Computed values

## Sn2Ge2S3Se5, sheet
hybrid DFT (HSE06) results
remark: doubtful
electron affinity χ: 5.52 eV

## BaLa4FeCu4O13 in P4/m
DFT (r2SCAN) results
density of states within about 0.4 eV of the Fermi energy: 0.155 states/eV per atom
spin polarisation near the Fermi level: -3.95 %
largest single-site spin moment (m_max): 3.804 Bohr magnetons

## (110) Ag7Cu3 surface in P4/mmm, film 8.1 angstroms in thickness
r2SCAN+rVV10 results
density of states within about 0.2 eV of the Fermi energy: 0.318 states/eV per atom

## (100) SrScP surface in P4/nmm, film 4.2 angstroms in thickness
MS1 results
remark: doubtful: it includes the strain energy of another functional's geometry
surface energy σ: 0.72 J m⁻²

## Rb4STe in R-3m
DFT (r2SCAN) results
bulk modulus: 15 GPa

## InGaAlP3 in Pm, Sb_Ga center (site 1 of 2), sublattice concentration 1/4
WC results
remark: doubtful: it includes the strain energy of another functional's geometry
substitution energy: 2.33 eV

## Ta3Cr8Ga in P3m1, neutral Ta vacancy (next to 12 Cr, 3 Ga and 1 Ta), 36-atom cell, from the pure elements
r2SCAN+rVV10 results
formation energy: 5.40 eV

## WMnNi2 in I4/mmm
PET-OMat-S (machine-learned potential) results
average volume per atom: 12.1 A^3/atom

## HfTa4VC4 in P2/m, neutral C interstitial, 30-atom cell
DFT (r2SCAN) results
density of states within about 0.4 eV of the Fermi energy: 0.372 states/eV per atom

## triiron aluminide in P4/mmm, Ni_Fe center (next to 2 Al and 12 Fe), sublattice concentration 1/24
DFT (PBEsol) results
density of states within about 0.4 eV of the Fermi energy: 1.036 states/eV per atom
spin polarisation near the Fermi level: -24.43 %
M_tot per cell: 47.98 Bohr magnetons
largest single-site spin moment (m_max): 2.445 Bohr magnetons

## ZrNi4Cu in F-43m, Pd_Ni center, sublattice concentration 1/16
DFT (PBEsol) results
density of states within about 0.4 eV of the Fermi energy: 0.709 states/eV per atom

## YPd9In2 in P4/mmm, Y_In^× center, 24-atom supercell, referenced to the pure elements
hybrid DFT (HSE06) results
remark: doubtful: it includes the strain energy of another functional's geometry
formation energy: -1.94 eV

## KO3Br in R3m, (11-20) surface, 8.9 Å film
DFT-LDA results
surface energy σ: 0.31 J m⁻²

## Al2PAs in P1, V_P^× center (site 3 of 4), 32-atom simulation cell
DD-RSH-CAM results
calculated largest energy gap near the Fermi level: 0.588 eV
calculated energy gap between occupied and unoccupied states: 0.000 eV

## Y2NiZn in Fm-3m
hybrid DFT (HSE06) results
density of states within about 0.4 eV of the Fermi energy: 0.541 states/eV per atom

## CuGeAsTe in R3m, Si_As center, sublattice concentration 1/7
hybrid DFT (HSE06) results
density of states within about 0.4 eV of the Fermi energy: 0.176 states/eV per atom

## SrIrZn2 in P63/mmc, Li substituting for Zn, 1 in 16
hybrid DFT (HSE06) results
remark: doubtful: this method may have relaxed the cell to another structure than the given one
density of states within about 0.4 eV of the Fermi energy: 0.412 states/eV per atom

## Ti3Rh2Pd in P4/mmm
r2SCAN+rVV10 results
average volume per atom: 14.9 A^3/atom

## Y2BiSbO8 in Cmmm
hybrid DFT (HSE06) results
average volume per atom: 13.7 A^3/atom

## (100) SrMg2O3 surface in Immm, film 5.0 angstroms in thickness
MACE-MPA-0 (machine-learned potential) results
surface energy σ: 1.40 J m⁻²

## AgSn2Bi in P21/m
PET-OMAD-S (machine-learned potential) results
VRH shear modulus G: 7.28 GPa
Hill-averaged Young's modulus: 20.97 GPa
Voigt-Reuss-Hill Poisson ratio ν_VRH: 0.441
longitudinal wave velocity of the polycrystalline aggregate: 2.741 km s⁻¹
v_t (polycrystal): 0.888 km s⁻¹
elastic-constant Debye temperature T_D: 103.0 K

## InGa7P5As3 in Pm, Sn substituting for Ga (site 2 of 7), 1 in 28
hybrid DFT (HSE06) results
calculated largest energy gap near the Fermi level: 1.538 eV
calculated energy gap between occupied and unoccupied states: 0.000 eV

## InGaAl2N4 in I-42m, V_Ga^× center, 32-atom simulation cell
TASK results
M_tot per cell: 3 Bohr magnetons
largest single-site spin moment (m_max): 0.523 Bohr magnetons

## ScZn3InO6 in R3m, neutral O vacancy (site 4 of 6), 33-atom cell, from the pure elements
WC results
remark: doubtful: it includes the strain energy of another functional's geometry
formation energy: 6.21 eV